Computed values

cubic ZrBaO3, Si dopant on an O site, x_Si = 4.17% by r2SCAN (remark: doubtful) => max. atomic spin moment m_s 0.728 μ_B
SnMn2CaO6 (space group R3) by LDA => max. atomic spin moment m_s 4.609 μ_B
mullite-type Al4Bi2O9, Cr dopant on a Bi site, 1/4 substitution by r2SCAN (remark: doubtful: two programs disagree under PBEsol) => max. atomic spin moment m_s 2.447 μ_B
Li2NaSb (space group Fm-3m), neutral Sb-site vacancy, 32-atom host supercell by r2SCAN => max. atomic spin moment m_s 0.042 μ_B